{"compound": "MoBr2F", "space_group": "Pmmn", "method": "r2SCAN+rVV10", "ΔH_f [eV atom⁻¹]": -1.3}
{"compound": "monoclinic TcVAcSrO6", "space_group": "P2_1/m, no. 11", "method": "DFT-r2SCAN", "ΔH_f [eV atom⁻¹]": -2.9}
{"compound": "monoclinic ordered AgTe2I0.5Br0.5", "space_group": "C2, no. 5", "method": "r2SCAN+rVV10", "ΔH_f [eV atom⁻¹]": -0.1}
{"compound": "monoclinic NbBaCsSe4", "space_group": "P2_1, no. 4", "method": "DFT-PBE", "ΔH_f [eV atom⁻¹]": -1.3}
{"compound": "monoclinic AgLuF4", "space_group": "Cm, no. 8", "method": "DFT-HSE06", "ΔH_f [eV atom⁻¹]": -3.2}
{"compound": "rhombohedral TiMgN2", "space_group": "R-3m, no. 166", "method": "DFT-r2SCAN", "ΔH_f [eV atom⁻¹]": -1.5}
{"compound": "hexagonal CuNi4Lu", "space_group": "P-6m2, no. 187", "method": "DFT-PBE", "ΔH_f [eV atom⁻¹]": -0.3}
{"compound": "tetragonal ReRbO4", "space_group": "I4_1/a, no. 88", "method": "DFT-r2SCAN", "ΔH_f [eV atom⁻¹]": -2.0, "measured": "formation enthalpy -256.9 kcal/mol (298 K)"}
{"compound": "orthorhombic BeFeB", "space_group": "Pnma, no. 62", "method": "DFT-r2SCAN", "ΔH_f [eV atom⁻¹]": -0.3}
{"compound": "orthorhombic ZnEuCsO3", "space_group": "Cmcm, no. 63", "method": "DFT-r2SCAN", "ΔH_f [eV atom⁻¹]": -2.2}
{"compound": "ReS2Br8", "space_group": "C2/m", "method": "r2SCAN+rVV10", "ΔH_f [eV atom⁻¹]": -0.1}
{"compound": "rhombohedral S2O2Cl5", "space_group": "R3, no. 146", "system": "no spin", "method": "r2SCAN+D4", "ΔH_f [eV atom⁻¹]": -0.5}
{"compound": "TiCl3", "space_group": "P-1", "method": "r2SCAN+U", "ΔH_f [eV atom⁻¹]": -1.9, "measured": "TiCl3 (phase not stated): formation enthalpy -172.3 kcal/mol (298 K, reduction equilibria)"}
{"compound": "rhombohedral MoCa3P3", "space_group": "R-3, no. 148", "method": "DFT-r2SCAN", "ΔH_f [eV atom⁻¹]": -1.1}
{"compound": "orthorhombic Hf2CaO5", "space_group": "Imm2, no. 44", "method": "r2SCANh", "ΔH_f [eV atom⁻¹]": -3.6}
{"compound": "BiSnI2", "space_group": "R-3m", "method": "r2SCAN+rVV10", "ΔH_f [eV atom⁻¹]": -0.4}
{"compound": "monoclinic Cr5O8", "space_group": "C2/m, no. 12", "method": "DFT-r2SCAN", "ΔH_f [eV atom⁻¹]": -2.3}
{"compound": "tetragonal Ba2AsF", "space_group": "I-42d, no. 122", "method": "r2SCAN+rVV10", "ΔH_f [eV atom⁻¹]": -2.2}
{"compound": "cubic SnNi4Zr", "space_group": "F-43m, no. 216", "method": "DFT-PBEsol", "ΔH_f [eV atom⁻¹]": -0.4}
{"compound": "RbNaPtAs2", "space_group": "Cmme", "method": "DFT-r2SCAN", "ΔH_f [eV atom⁻¹]": -0.5}
{"compound": "monoclinic TaAc2LiO6", "space_group": "P2_1/m, no. 11", "method": "DFT-r2SCAN", "ΔH_f [eV atom⁻¹]": -3.3}
{"compound": "monoclinic PdTiGe", "space_group": "P2_1/m, no. 11", "method": "DFT-r2SCAN", "ΔH_f [eV atom⁻¹]": -0.7}
{"compound": "orthorhombic PbCs2O3", "space_group": "Cmc2_1, no. 36", "method": "DFT-PBE", "ΔH_f [eV atom⁻¹]": -1.2}
{"compound": "rhombohedral Fe2NiMgO6", "space_group": "R-3, no. 148", "method": "r2SCAN+rVV10", "ΔH_f [eV atom⁻¹]": -1.8}
{"compound": "cubic BiAgS2", "space_group": "Fd-3m, no. 227", "method": "DFT-r2SCAN", "ΔH_f [eV atom⁻¹]": -0.3, "measured": "BiAgS2 (phase not stated): formation enthalpy -118.6 kJ/mol (298 K, EMF)"}
{"compound": "tetragonal HfThO4", "space_group": "I4_1/a, no. 88", "method": "DFT-HSE06", "ΔH_f [eV atom⁻¹]": -3.8}
{"compound": "monoclinic EuSeO3", "space_group": "P2_1/m, no. 11", "method": "DFT-r2SCAN", "ΔH_f [eV atom⁻¹]": -2.0}
{"compound": "MnAlF5", "space_group": "Cmcm", "method": "DFT-r2SCAN", "ΔH_f [eV atom⁻¹]": -3.4}
{"compound": "tetragonal AlMg2LiO4", "space_group": "I4/mmm, no. 139", "method": "DFT-r2SCAN", "ΔH_f [eV atom⁻¹]": -2.9}
{"compound": "orthorhombic ThCuTlSe3", "space_group": "Cmcm, no. 63", "method": "DFT-HSE06", "ΔH_f [eV atom⁻¹]": -1.2}
{"compound": "monoclinic TiCs2S3", "space_group": "C2/m, no. 12", "method": "r2SCAN+rVV10", "ΔH_f [eV atom⁻¹]": -1.6}
{"compound": "Sr2CaTeO6", "space_group": "C2/m", "method": "DFT-r2SCAN", "ΔH_f [eV atom⁻¹]": -2.6}